Calculated properties

Compound	Space group	Method	Result
Lu5Ge3	No. 193	r2SCAN	germanium 4p occupation number per atom 3.2; occupied Ge 4p band centre relative to E_F -2.54 eV
HfTiAl	No. 194	r2SCAN	hafnium 5d occupation number per atom 3.2; occupied Hf 5d band centre relative to E_F -1.68 eV; titanium 3d occupation number per atom 2.9; occupied Ti 3d band centre relative to E_F -1.23 eV; aluminum 3p occupation number per atom 2.5; occupied Al 3p band centre relative to E_F -2.28 eV
Ba4PtAg2	No. 12	r2SCAN	barium 5p occupation number per atom 6.0; occupied Ba 5p band centre relative to E_F -14.35 eV; platinum 5d occupation number per atom 9.5; occupied Pt 5d band centre relative to E_F -2.97 eV; silver 4d occupation number per atom 9.9; occupied Ag 4d band centre relative to E_F -4.89 eV
Sr2Au2SbP	No. 187	r²SCAN+rVV10	phosphorus 3p occupation number per atom 4.4; occupied P 3p band centre relative to E_F -3.46 eV
TaRh4Zn3	No. 123	r2SCAN	tantalum 5d occupation number per atom 3.8; occupied Ta 5d band centre relative to E_F -3.59 eV; rhodium 4d occupation number per atom 8.6; occupied Rh 4d band centre relative to E_F -2.71 eV; zinc 3d occupation number per atom 10; occupied Zn 3d band centre relative to E_F -7.12 eV
CdCr2(P2O7)2	No. 2	r²SCAN+U	cadmium 4d occupation number per atom 10; occupied Cd 4d band centre relative to the VBM -7.68 eV; chromium 3d occupation number per atom 4.0; occupied Cr 3d band centre relative to the VBM -2.45 eV; phosphorus 3p occupation number per atom 1.1; occupied P 3p band centre relative to the VBM -6.34 eV
Hf2TiIn	No. 123	r2SCAN	hafnium 5d occupation number per atom 3.1; occupied Hf 5d band centre relative to E_F -1.72 eV; titanium 3d occupation number per atom 2.8; occupied Ti 3d band centre relative to E_F -1.24 eV; indium 5s occupation number per atom 1.1; occupied In 5s band centre relative to E_F -6.33 eV
CdRhIO6	P-31c	r2SCAN	cadmium 4d occupation number per atom 9.9; occupied Cd 4d band centre relative to the VBM -7.23 eV; rhodium 4d occupation number per atom 7.2; occupied Rh 4d band centre relative to the VBM -2.21 eV; iodine 5p occupation number per atom 1.5; occupied I 5p band centre relative to the VBM -7.49 eV
FeRh2Ir8	No. 12	r2SCAN	iron 3d occupation number per atom 6.5; occupied Fe 3d band centre relative to E_F -3.54 eV; rhodium 4d occupation number per atom 8.2; occupied Rh 4d band centre relative to E_F -3.33 eV; iridium 5d occupation number per atom 7.8; occupied Ir 5d band centre relative to E_F -3.79 eV
BaY2Si2S8	No. 9	r2SCAN	barium 5p occupation number per atom 6.0; occupied Ba 5p band centre relative to the VBM -11.86 eV; yttrium 4d occupation number per atom 1.6; silicon 3p occupation number per atom 2.2; sulfur 3p occupation number per atom 4.8; occupied S 3p band centre relative to the VBM -2.10 eV
Ti10GeSb6	P-31m	r2SCAN	antimony 5s occupation number per atom 1.5; occupied Sb 5s band centre relative to E_F -10.63 eV; antimony 5p occupation number per atom 3.7; occupied Sb 5p band centre relative to E_F -4.09 eV
Ca3Ga4	Immm	r2SCAN	gallium 4s occupation number per atom 1.2; occupied Ga 4s band centre relative to E_F -6.26 eV; gallium 4p occupation number per atom 2.8; occupied Ga 4p band centre relative to E_F -1.97 eV